DFT results

Task: estimate the LAK ΔSCF on r²SCAN geometries result for an In atom (neighbours O at 2.06, 2.07, 2.09 and 2.30 Å; H at 1.80 Å; nearest metal Zn at 2.98 Å; 1.8 Å from the defect) at an O vacancy holding one H (charge +1; as H on metal; the missing O was bonded to 2 In and 2 Zn; nearest metals In at 2.0 Å, Zn at 2.2 Å, In at 2.2 Å, Zn at 2.3 Å and Ga at 3.4 Å) in amorphous InGaZnO4 of low density (5.24 g/cm³) (remark: not checked against measurements; a learned potential made the glass; without the cell's charged background, about 0.2 eV higher per unit of positive charge).
Answer: In 3d XPS binding energy shift vs. the mean over In atoms in the defect-free film -0.07 eV

Task: estimate the PBEsol ΔSCF on r²SCAN geometries result for the point defect Hf_In in bixbyite In2O3 (charge +1, on the In site with 6 O at 2.13 to 2.23 Å, atom: In with 6 O at 2.17 to 2.24 Å, 3.4 Å from the defect) (remark: such values missed their lab check, which had only other elements).
Answer: In 3d BE shift referenced to the same crystallographic site in the pristine host 0.43 eV and In 3d BE shift referenced to the mean over In sites in the pristine host 0.39 eV

Task: estimate the r²SCAN ΔSCF result for an In atom (with a share of the trapped electrons; neighbours O at 2.10, 2.10 and 2.20 Å; nearest metal Ga at 2.60 Å; 2.92 Å from the defect) at interstitial H (charge -1; as a hydroxyl; nearest metals Ga at 2.5 Å, In at 2.6 Å, In at 2.8 Å, In at 2.9 Å and In at 3.0 Å) in amorphous InGaO_x (In/Ga = 1/1) (remark: not checked against measurements; a learned potential made the glass; metals trap two of the electrons, and in HSE06 such forms are almost never as stable as charge +1; includes a lasting rearrangement of the glass; without the cell's charged background, about 0.2 eV higher per unit of positive charge).
Answer: In 3d XPS binding energy shift vs. the mean over In atoms in the defect-free film -0.58 eV

Task: estimate the r²SCAN ΔSCF result for an In atom (with a share of the trapped electrons; neighbours O at 2.16, 2.18, 2.20, 2.22 and 2.33 Å; nearest metal Zn at 3.13 Å; 1.8 Å from the defect) at an O vacancy (charge 0; the missing O was bonded to 2 In and 1 Ga; nearest metals In at 1.7 Å, In at 1.8 Å, Ga at 2.4 Å, In at 3.0 Å and Ga at 3.4 Å) in a-In–Ga–Zn–O with cation ratio In:Ga:Zn = 3:2:1 (remark: not checked against measurements; a learned potential made the glass).
Answer: In 3d XPS binding energy shift vs. the mean over In atoms in the defect-free film -0.32 eV